Simulation summary

DFT-HSE06 run on MnNi2 (I41/amd) finished: magnetic moment per atom = 1.69 Bohr magnetons per atom
DFT-r2SCAN run on Zn₃Pt₃PdMn (No. 47) finished: magnetic moment per atom = 0.58 Bohr magnetons per atom
rev-vdW-DF2 run on VRbOI₄ (No. 12) finished: magnetic moment per atom = 0.08 Bohr magnetons per atom
HSE03 run on Ni₃Pt₄W₂, (100)-oriented film, about 8 Å thick, orientation given in the ordered crystal's axes, with cobalt in place of the outermost nickel finished: magnetic moment per atom = 0.11 Bohr magnetons per atom
AM05 run on Ag₂RhF₈(100) slab (No. 12), film 9.6 angstroms in thickness finished: magnetic moment per atom = 0.15 Bohr magnetons per atom
DFT-HSE06 run on Fe₂GeO₅ (No. 63) finished: magnetic moment per atom = 1.25 Bohr magnetons per atom
HSE03 run on NiF3, (11-20) film, about 10 Å thick finished: magnetic moment per atom = 0.25 Bohr magnetons per atom
DFT-r2SCAN run on SnFe₃Ge, (101̄1)-oriented film, ~8 Å thick, indexed on the ordered crystal's axes finished: magnetic moment per atom = 1.38 Bohr magnetons per atom
TASK run on plutonium(III) oxysulfide (Pu₂O₂S) (No. 164), (101̄1) facet, film 8.8 angstroms in thickness finished: magnetic moment per atom = 2.00 Bohr magnetons per atom
DFT-r2SCAN run on Al₅Co₄Ru, (101)-oriented film, t_film ≈ 11 Å, surface ∥ parent {510}_cubic, outermost Al → Cu (remark: doubtful) finished: magnetic moment per atom = 0.24 Bohr magnetons per atom
DFT-r2SCAN run on GaCoRhHf(110) slab (No. 216), film 4.3 angstroms in thickness finished: magnetic moment per atom = 0.17 Bohr magnetons per atom
HISS run on Ni (R-3m) (remark: doubtful: the cells may be in different spin or electronic states, so their differences needn't come from the stated change) finished: magnetic moment per atom = 0.81 Bohr magnetons per atom; vs measured: Ni (Fm-3m): saturation moment per atom 0.6 μB (bulk value)
DFT-PBEsol run on Ga₂Ni₅Fe(100) slab (No. 139), film 3.7 angstroms in thickness finished: magnetic moment per atom = 0.59 Bohr magnetons per atom
DFT-r2SCAN run on FeOsBaO₆(112̄0) slab (No. 149), film 10.2 angstroms in thickness finished: magnetic moment per atom = 0.56 Bohr magnetons per atom
mBEEF run on iron(II) oxide (FeO) (No. 225) finished: magnetic moment per atom = 2.00 Bohr magnetons per atom
DFT (LDA) run on MnCaF₆(010) slab (No. 12), film 11.4 angstroms in thickness finished: magnetic moment per atom = 0.38 Bohr magnetons per atom
DFT (LDA) run on Ni₂Pt (No. 63) finished: magnetic moment per atom = 0.54 Bohr magnetons per atom
DFT-HSE06 run on NiRh₂Ge(110) slab (No. 225), film 6.2 angstroms in thickness (remark: doubtful: the cells may be in different spin or electronic states, so their differences needn't come from the stated change) finished: magnetic moment per atom = 0.48 Bohr magnetons per atom
DFT-HSE06 run on Cr₆W₇(101̄1) slab (No. 166), film 4.1 angstroms in thickness finished: magnetic moment per atom = 1.44 Bohr magnetons per atom
optB86b-vdW+SOC run on manganese aluminum (MnAl), (100)-oriented film, about 8 Å thick, orientation given in the ordered crystal's axes, with tin in place of the outermost aluminum finished: magnetic moment per atom = 1.20 Bohr magnetons per atom
DFT-r2SCAN run on NaCl-type plutonium monoantimonide(001) slab, film 12.3 angstroms in thickness (remark: doubtful: the cell isn't fully relaxed) finished: magnetic moment per atom = 2.51 Bohr magnetons per atom
DFT-r2SCAN run on Sc2Co3Cu4 (Fmmm) finished: magnetic moment per atom = 0.37 Bohr magnetons per atom
DFT-r2SCAN run on GaFe₃Ta₂ (No. 194) finished: magnetic moment per atom = 0.87 Bohr magnetons per atom
DFT-r2SCAN run on V4SbSe8 (F-43m), (001) surface, 5.1 Å film finished: magnetic moment per atom = 0.59 Bohr magnetons per atom